Computed values

1. LaGe2TaO8 (space group I-4), In dopant on a Ge site (In_Ge) (site 1 of 2), on 1 of 4 sublattice sites: r2SCAN+rVV10 calculated widest band gap in the vicinity of the Fermi level 2.877 eV, calculated occupied-unoccupied gap 1.029 eV
2. Y7Pd2S2 (010) surface (space group Imm2), 22.3 Å slab: r2SCAN meta-GGA surface energy σ 1.43 J m⁻²
3. BaCa4Se5 (space group C2/m): HSE06 hybrid DFT formation energy -2.19 eV atom⁻¹
4. CaRh6Ge3Sb (space group P-6m2): HSE06 hybrid DFT N(E) within ~0.4 eV of E_F 0.263 states/eV per atom
5. Ti5GeSi2 (space group Ama2): DFT (PBEsol) N(E) within ~0.4 eV of E_F 0.708 states/eV per atom
6. BaSrMgPd (11-20) surface (space group R3m), 6.9 Å slab: DFT (PBEsol) work function Φ 2.78 eV
7. Li2ZnGeSe4 (space group Pc), Na substituting for Li (site 1 of 2), 1 in 8: HSE06 hybrid DFT a 6.625 angstrom, b lattice parameter 6.908 angstrom, length of lattice vector c 10.70 angstrom, mean dopant–neighbour distance over the 4 closest atoms 2.808 angstrom, ΔV_atom/V_atom 2.109 %
8. Hf3Ti4N7 (space group I4mm), C dopant on a N site (C_N) (site 1 of 7), with 14.3% carbon: r2SCAN+SOC N(E) within ~0.4 eV of E_F 0.334 states/eV per atom